Calculated properties

At the r2SCAN+rVV10 level, one Kr atom in organosilicate glass (SiCOH) with two methyl groups to three Si (modelled as Si27C18O45H54) (at one cell's bottleneck, centred 2.53 Å from the nearest atom of the undisturbed glass, closest contact Kr to H 2.77 Å) (remark: the glass is a bond-switching model) shows a jump length across the barrier of 5.3 angstrom, a maximum displacement of any glass atom between the initial and final states of the hop of 1.4 angstrom, a barrier height of that single hop above the higher of its two minima, at coarser numerical settings of 0.23 eV and a single-jump E_a from the more stable side (coarser settings) of 0.47 eV. According to r2SCAN+rVV10, one NO molecule in amorphous SiO2 (at one cell's bottleneck, in a ring of 7 Si and 7 O atoms, centred 2.07 Å from the nearest atom of the undisturbed glass, closest contact N to O 2.58 Å) (remark: a learned potential made the glass; the search can miss sites where the gas takes an electron or reacts) has a jump length across the barrier of 4.7 angstrom, a maximum displacement of any glass atom between the initial and final states of the hop of 0.3 angstrom, a barrier height of that single hop above the higher of its two minima, at coarser numerical settings of 0.43 eV and a single-jump E_a from the more stable side (coarser settings) of 0.70 eV.